First-principles data

Crystal; Symmetry; System; Method; Remark; Isotropic ¹⁰¹Ru hyperfine coupling a [MHz]; Axial ¹⁰¹Ru hyperfine coupling b (A∥ = a + 2b) [MHz]
α-Al₂O₃; R3̄c; ruthenium atom occupying an aluminum lattice site, charge -2, spin 1/2, about C1 symmetry, nucleus: Ru with 6 O at 2.10 to 2.30 Å, part of the defect and with the most spin; DD-PBE0 on HSE06 geometries; "transition-metal guests' couplings missed their lab check; this charge is never the stable one; the orbital term is left out, and may be large"; 67.9; -36.0